Calculated properties

Ga2Pt3Ba [P6/mmm]; LAK (remark: doubtful); electronic density of states near the Fermi level (within about 0.2 eV) 0.245 states/eV per atom